r²SCAN run on Al2B4As3P3 (Cm) finished: E_mix (ref. AlB₂As₃ and AlB₂P₃, both P3m1) = 8.110 meV/atom